Computed values

When neodymium hydroxysulfate (No. 14) is calculated with r2SCAN, the elastic stiffness constant C44 is 35.7 GPa, the elastic stiffness constant C55 is 63.9 GPa, the elastic stiffness constant C66 is 35.9 GPa, the elastic stiffness constant C15 is -1.2 GPa, the elastic stiffness constant C25 is 7.3 GPa and the elastic stiffness constant C35 is -6.4 GPa.
We ran r2SCAN on Pt5AgZn6 (Cmmm) and found that its elastic stiffness constant C44 is 77.3 GPa, its elastic stiffness constant C55 is 76.0 GPa and its elastic stiffness constant C66 is 97.9 GPa.